First-principles data

GW (G0W0 from PBE) run on AgNCO (#160) finished: theoretical E_gap = 3.52 eV
r2SCAN run on cubic Laves phase ScCo2, without spin polarization finished: D(E) averaged from about 0.2 eV below to about 0.2 eV above EF = 1.192 states/eV per atom